Simulation summary

PBE+D3(BJ) gives a freestanding sheet of BiSb₃Se₃Te₃ (space group No. 8) (1L nanosheet) (remark: doubtful) a conduction band minimum below the vacuum level of 4.6 eV.